Calculated properties

Task: estimate the DFT-LDA result for cubic Ba₂ScAuS₆ (Fm3̄m, no. 225).
Answer: DOS near E_F (about ±0.2 eV) 0.606 states/eV per atom

Task: estimate the rev-vdW-DF2 result for monoclinic Ta₂Te₃ (C2/m, no. 12) (under uniaxial strain of -1.5% in the [010] direction).
Answer: DOS near E_F (about ±0.2 eV) 0.485 states/eV per atom, E(ε) − E(0) 1.520 meV/atom and applied uniaxial stress (σ > 0 for tension) -1.281 GPa